First-principles data

compound; symmetry; method; ε″ (interband, 3 eV); ε″ (interband, 5 eV)
Y4FeGa12; Im-3m; r2SCAN; 17; 7.5